First-principles data

rhombohedral KSmS₂ in R3̄m, rhombohedral; DFT (PBEsol); DOS near EF (about ±0.4 eV): 1.830 states/eV per atom; spin polarization around the Fermi energy: 99.86 %; maximum spin magnetic moment on a single atom: 5.229 Bohr magnetons
orthorhombic TaNbVW₉ in Imm2, orthorhombic; DFT (r2SCAN); DOS near EF (about ±0.4 eV): 0.411 states/eV per atom; G_VRH: 125.7 GPa; Young's modulus (Voigt–Reuss–Hill average): 329.0 GPa; energy of mixing ΔE_mix (reference states: NbV₂W₉ and Ta₂NbW₉, both in space group Immm): 3.382 meV/atom; νH: 0.309; longitudinal acoustic velocity (polycrystalline average): 5.148 km/s
tetragonal RuCu₄Al₁₀ in I4/mmm, tetragonal, germanium incorporated on the aluminum sublattice (site 1 of 3), 1/20 substitution; HISS; DOS near EF (about ±0.4 eV): 0.267 states/eV per atom
TaSiC2 in P-4m2; MVS; DOS near EF (about ±0.4 eV): 0.241 states/eV per atom
tetragonal Na₄TcO₅ in I4, tetragonal, magnesium incorporated on the sodium sublattice, 1/12 substitution; DFT (r2SCAN) (remark: doubtful: the cells may be in different spin or electronic states, so their differences needn't come from the stated change); DOS near EF (about ±0.4 eV): 0.416 states/eV per atom
trigonal Nb₃S₄ in P3̄m1, trigonal, zirconium incorporated on the niobium sublattice (site 1 of 2), 1/12 substitution; optB88-vdW; DOS near EF (about ±0.4 eV): 0.307 states/eV per atom
4H-Ag in P63/mmc, As substituting for Ag (site 2 of 2), 1 in 36; GAM; DOS near EF (about ±0.4 eV): 0.276 states/eV per atom
tetragonal PdAu₆Cu in P4/mmm, tetragonal, neutral gold on the copper site, 32-atom simulation cell; DFT (PBEsol); DOS near EF (about ±0.4 eV): 0.317 states/eV per atom
monoclinic Ge₅Si₂C in Cm, monoclinic, neutral germanium on the silicon site (site 2 of 2), 32-atom simulation cell; GFN1-xTB (tight binding); DOS near EF (about ±0.4 eV): 0.103 states/eV per atom
orthorhombic Sn₇Ge₂Si₅ in Imm2, orthorhombic, indium incorporated on the tin sublattice (site 6 of 7), 1/14 substitution; DFT (LDA); DOS near EF (about ±0.4 eV): 0.140 states/eV per atom
orthorhombic Mn₂CoB₂ in Cmmm, orthorhombic, aluminum incorporated on the cobalt sublattice, 1/6 substitution; optPBE-vdW; DOS near EF (about ±0.4 eV): 0.758 states/eV per atom; spin polarization around the Fermi energy: -13.44 %; total magnetization of the cell: 30.79 Bohr magnetons; maximum spin magnetic moment on a single atom: 2.202 Bohr magnetons
rhombohedral Ca₂Pd₃Bi in R3̄m, rhombohedral; rev-vdW-DF2; DOS near EF (about ±0.4 eV): 0.457 states/eV per atom; G_VRH: 28.06 GPa; Young's modulus (Voigt–Reuss–Hill average): 75.32 GPa; second-order elastic constant C11: 127.3 GPa; second-order elastic constant C12: 47.56 GPa; second-order elastic constant C13: 61.28 GPa
orthorhombic Ca₂Pd₃AgSb₄ in C222, orthorhombic; hybrid DFT (HSE06); DOS near EF (about ±0.4 eV): 0.328 states/eV per atom
tetragonal Nb₂Ir₉Rh in P4/mmm, tetragonal, neutral rhodium-site vacancy, 48-atom simulation cell; hybrid DFT (HSE06); DOS near EF (about ±0.4 eV): 0.544 states/eV per atom
orthorhombic LaTiO3 in Pnma, F substituting for O (5-fold site), 8.33% F; SG4; DOS near EF (about ±0.4 eV): 0.525 states/eV per atom
orthorhombic Ca₅Pd₂Ge in Fmmm, orthorhombic, neutral calcium on the palladium site (site 2 of 2), 32-atom simulation cell; SCAN+rVV10; DOS near EF (about ±0.4 eV): 0.556 states/eV per atom
monoclinic ordered Zr₀.₅Ti₀.₅Se₂ in P2/m, monoclinic, arsenic incorporated on the selenium sublattice (next to 1 Ti and 2 Zr), 1/16 substitution; DFT (r2SCAN); DOS near EF (about ±0.4 eV): 0.216 states/eV per atom
Zr4NbC2N3 in R3m, Sn substituting for Zr (site 2 of 4), 25% Sn; hybrid DFT (HSE06); DOS near EF (about ±0.4 eV): 0.147 states/eV per atom
tetragonal V₂CrCo in P4/mmm, tetragonal; DFT (r2SCAN) (remark: doubtful); DOS near EF (about ±0.4 eV): 0.764 states/eV per atom; spin polarization around the Fermi energy: 63.97 %; maximum spin magnetic moment on a single atom: 1.257 Bohr magnetons
tetragonal Nb₂VPd₉ in P4/mmm, tetragonal, neutral interstitial boron, 24-atom simulation cell; TASK; DOS near EF (about ±0.4 eV): 0.694 states/eV per atom; spin polarization around the Fermi energy: 65.10 %; total magnetization of the cell: 9.335 Bohr magnetons; maximum spin magnetic moment on a single atom: 2.688 Bohr magnetons
hexagonal Ti₄AuZnC₂ in P6̄m2, hexagonal, silicon incorporated on the carbon sublattice, 1/8 substitution; hybrid DFT (HSE06); DOS near EF (about ±0.4 eV): 0.487 states/eV per atom
trigonal RuRh₇Pt₄ in P3̄m1, trigonal, gold incorporated on the rhodium sublattice (site 4 of 4), x_Au = 3.57%; WC; DOS near EF (about ±0.4 eV): 1.459 states/eV per atom
trigonal Nb₃TiC₂Sn₂ in P3m1, trigonal, neutral carbon-site vacancy (next to 6 Nb), 32-atom simulation cell; DFT (r2SCAN); DOS near EF (about ±0.4 eV): 0.533 states/eV per atom
tetragonal Co₄AgAl₅ in P4/mmm, tetragonal, copper incorporated on the silver sublattice, 1/4 substitution; DFT (PBEsol); DOS near EF (about ±0.4 eV): 0.469 states/eV per atom; spin polarization around the Fermi energy: 3.61 %; maximum spin magnetic moment on a single atom: 0.145 Bohr magnetons